{"formula": "V_O + N near the interface of a-SiO2 on a-InGaZnO4", "case": "within non-crystalline InGaZnO4, 1.3 Å from interface no. 1", "xc": "TASK", "remark": "one site in one model; the glass itself may hold the carrier; the passivant doesn't stay bonded at the defect; includes a wider rearrangement of the stack; an unsure charge correction; the same calculation in HSE06 missed its lab check", "Et − Ev (+5/0), a-InGaZnO4 [eV]": 0.91, "Et − Ev (+4/0), a-InGaZnO4 [eV]": 0.93}